shorted Hf₀.₅Zr₀.₅O₂-based FeCAP (Pca21 phase, (111) orientation) with Pt(111) electrodes, 6 cation planes thick, ordered alloy, fcc Pt strained to fit the film, abrupt single-domain model, polarization counted from cubic fluorite, with Y in place of all the outermost cations and 1/2 O removed for each outermost cation at its top interface, at the top electrode; r2SCAN+rVV10 (remark: this method missed its lab check; an electrode reconstructed; includes any change in the interface's bonding); change in electron Schottky barrier height on polarization reversal (P away from minus toward the electrode) 0.67 eV; effective screening length of the electrodes 0.107 Å
wurtzite AlN(0001) sandwiched between short-circuited Ru(0001) electrodes, 8 cation planes thick, hcp Ru strained to fit the film, abrupt single-domain model, with 1/3 H added for each outermost cation at its top interface, at the top electrode; r2SCAN+rVV10 (remark: this method missed its lab check; sensitive to the k-mesh; includes any change in the interface's bonding); change in electron Schottky barrier height on polarization reversal (P away from minus toward the electrode) 0.00 eV; effective screening length of the electrodes 0.000 Å
IrO₂/o-Hf₀.₅Zr₀.₅O₂/IrO₂ stack in short circuit ((001)-oriented Pca2_1 film, O-terminated (100) electrodes), 8 cation planes thick, ordered alloy, rutile IrO2 strained to fit the film, abrupt single-domain model, polarization counted from cubic fluorite, with 1/2 N added for each outermost cation at its top interface, at the top electrode; PBEsol on r2SCAN+rVV10 geometries (remark: the same calculation in r2SCAN+rVV10 missed its lab check; an electrode reconstructed; includes any change in the interface's bonding); change in electron Schottky barrier height on polarization reversal (P away from minus toward the electrode) 0.21 eV
wurtzite Ga₀.₆₇Sc₀.₃₃N(0001) sandwiched between short-circuited Ti-terminated TiB₂(0001) electrodes, film of 8 cation planes, ordered alloy, rarer cation arranged in zigzag chains, TiB₂ in the AlB₂ structure strained in-plane to the film, one polarization domain; PBEsol with a finer k-mesh on r2SCAN+rVV10 geometries (remark: the same calculation in r2SCAN+rVV10 missed its lab check; the electrode is strained by up to 5.3%; an interface reacted; rough, as the potential in the film isn't linear; includes any change in the interface's bonding); change in electron Schottky barrier height on polarization reversal (P away from minus toward the electrode) -0.37 eV
short-circuited W(110)/Pca2_1-Hf₀.₅Zr₀.₅O₂(001)/W(110) heterostructure, 8 cation planes thick, ordered alloy, bcc W strained to fit the film, abrupt single-domain model, polarization counted from cubic fluorite, with 1/2 N added for each outermost cation at its top interface, at the bottom electrode; PBEsol on r2SCAN+rVV10 geometries (remark: the same calculation in r2SCAN+rVV10 missed its lab check; includes any change in the interface's bonding); change in electron Schottky barrier height on polarization reversal (P away from minus toward the electrode) -0.46 eV
parallel-plate capacitor of wurtzite-type AlN(0001) with both Pt(111) plates grounded, 8 cation planes thick, fcc Pt strained to fit the film, abrupt single-domain model, with 1/3 H added for each outermost cation at its top interface, at the bottom electrode; LDA on r2SCAN+rVV10 geometries (remark: the same calculation in r2SCAN+rVV10 missed its lab check; an electrode reconstructed; includes any change in the interface's bonding); change in electron Schottky barrier height on polarization reversal (P away from minus toward the electrode) 0.05 eV
short-circuited capacitor of tetragonal P4mm PbTiO₃(001) with Ru-terminated RuAl(001) electrodes, 16 cation planes thick, ending in TiO2 below and PbO above, CsCl-type RuAl strained to fit the film, abrupt single-domain model, at the bottom electrode; spin-polarized r2SCAN+rVV10 on geometries relaxed without spin (remark: the same calculation in r2SCAN+rVV10 missed its lab check; the electrode is strained by up to 8.0%; carriers spilled into the film in r2SCAN+rVV10, so barriers and fields reflect a pinned band edge, not the interface; includes any change in the interface's bonding); change in electron Schottky barrier height on polarization reversal (P away from minus toward the electrode) 1.03 eV